Simulation summary

Task: estimate the vdW-DF2 result for thallium bismuth sulfide in R3̄m, rhombohedral.
Answer: ΔHf -0.5 eV per atom

Q: What does DFT-LDA give for Mn₇SiO₁₂ in I4₁/acd, tetragonal?
A: The ΔHf is -1.9 eV per atom.
Experimentally, it has a formation enthalpy of -4260 kJ/mol (braunite, 298.15 K).

Q: What does r²SCAN+D3 give for SiP2O7 in Pa-3?
A: The ΔHf is -2.5 eV per atom.

Q: What does DFT (PBEsol) give for CsTbCdSe₃ in Cmcm, orthorhombic?
A: The ΔHf is -1.4 eV per atom.

Q: What does PBE+D3 give for chalcopyrite manganese germanium diarsenide?
A: The ΔHf is 0.0 eV per atom.

Q: What does DFT (PBEsol) give for bismuthinite (Bi2S3) in Pnma?
A: The ΔHf is -0.4 eV per atom.
Experiment gives it a formation enthalpy of -143.1 kJ/mol, or -0.2966 eV/atom (bismuthinite).

Task: estimate the PBE+D3 result for CsCl-type CsAu in Pm-3m.
Answer: ΔHf -0.2 eV per atom

Task: estimate the r²SCANh result for defect chalcopyrite CdIn2Te4 in I-4.
Answer: ΔHf -0.6 eV per atom